With optB88-vdW//rev-vdW-DF2, we obtain for the cleavage of CH₃OH* into CH₂OH* and H* on the Al/Cu-terminated (101) surface of θ-phase CuAl₂ (remark: not checked against measurements) a reaction energy (each species adsorbed separately) of 0.29 eV. Calculations on the elementary step HI* → H* + I* on the Si-terminated CoSi₂(111) surface bearing 7.2 pre-adsorbed I per nm² (1.12 nm² cell) with optB88-vdW//rev-vdW-DF2 (remark: not checked against measurements) yield a reaction energy (each species adsorbed separately) of -0.57 eV.